Calculated properties

| formula | symmetry | system | theory | remark | result |
|---|---|---|---|---|---|
| Ta2MoCO2 | Pm | on the lattice of Ta2MoCN2 | vdW-DF3-opt1 | - | density of states within about 0.2 eV of the Fermi level 0.609 states/eV per atom |
| Au$_{4}$HfSc | No. 123 | - | AM05 | - | volume 17.8 Å³/atom |
| AlIn$_{4}$PAs$_{4}$ | No. 44 | - | GGA-PBEsol | without LO-TO splitting | highest zone-center phonon 372 cm-1 |
| La$_{2}$BaSe$_{3}$ | No. 164 | shear strain of +2.4% between the [11-20] and [0001] directions | HSE | - | lowest optical phonon at the zone centre (negative if imaginary) 67.46 cm⁻¹ |
| La2Ir2Ni | Immm | - | HSE | - | volume 20.8 Å³/atom |
| ReNi2 | Cmcm | - | optB86b-vdW | - | density of states within about 0.2 eV of the Fermi level 0.770 states/eV per atom |
| BaSrPCl | R3m | - | HSE | - | electron effective mass 0.49 m_e |
| Zn$_{3}$PbS$_{2}$Se$_{2}$ | No. 6 | lattice fixed to that of HgZn$_{3}$S$_{2}$Se$_{2}$ | rSCAN | - | theoretical smallest direct gap 2.171 eV |
| Cd5Se3Te2 | Imm2 | -0.8% biaxial strain in the (010) plane | HSE | - | lowest optical phonon at the zone centre (negative if imaginary) 32.36 cm⁻¹ |
| GeSi$_{7}$ | No. 25 | - | evGW0@r²SCAN | - | theoretical smallest direct gap 1.284 eV |
| ZrHgCu$_{2}$Se$_{2}$Te$_{2}$ | No. 42 | (100) in-plane biaxial strain of -1% | r²SCAN+D3(BJ) | - | volume 26.5 Å³/atom |
| MoW$_{2}$TaP$_{4}$ | No. 5 | - | SevenNet-0 (machine-learned potential) | without LO-TO splitting | highest zone-center phonon 333 cm-1 |
| B$_{5}$N$_{2}$P$_{2}$Sb | No. 160 | - | PET-OMat-S (machine-learned potential) | - | formation energy 0.14 eV/atom |
| Cd$_{2}$GeSiAs$_{4}$ | No. 82 | pressurized to 6 GPa | PET-OMAD-S (machine-learned potential) | - | lowest optical phonon at the zone centre (negative if imaginary) 20.31 cm⁻¹ |
| SrMgS2O8 | P-3m1 | - | MACE-MPA-0 (machine-learned potential) | - | lowest optical phonon at the zone centre (negative if imaginary) -69.85 cm⁻¹ |
| Mg$_{5}$CaAs$_{4}$ | No. 164 | - | WC | - | theoretical smallest direct gap 1.236 eV |
| Al$_{3}$InSbAs$_{3}$ | No. 156 | - | PET-OMAD-S (machine-learned potential) | - | bulk modulus 59 GPa |
| Cd$_{3}$Se$_{2}$Te | No. 156 | - | HSE | - | lowest optical phonon at the zone centre (negative if imaginary) 20.41 cm⁻¹ |
| Ta8MnMo | P-1 | at 7.5 GPa | optB88-vdW | - | density of states within about 0.2 eV of the Fermi level 0.894 states/eV per atom |
| InAgSiSe$_{4}$ | No. 82 | - | mBEEF | - | volume 27.1 Å³/atom |
| HfZrSe2Te2 | P-3m1 | - | optB88-vdW | - | volume 28.6 Å³/atom |
| SnCSi | No. 44 | - | GGA-PBEsol | - | lowest optical phonon at the zone centre (negative if imaginary) 84.54 cm⁻¹ |
| InZnPtZr | No. 216 | - | GGA-PBEsol | - | bulk modulus 144 GPa |
| TiHf$_{4}$S$_{6}$Se$_{4}$ | No. 156 | +0.5% uniaxial deformation along [1-100] | HSE06+D3(BJ) | - | volume 21.6 Å³/atom |